Simulation summary

alpha-quartz SiO2 in P3221, F on O's site next to a vacancy of Si, charge 0, C1 symmetry, atom: the defect's O, with 1 O and 1 Si as neighbours | DFT-r2SCAN | O-O-Si angle: 106 °